Within DFT (r2SCAN), KLi3Eu2P3 (P-6m2) is found to have a calculated VBM–CBM gap of 0.00 eV.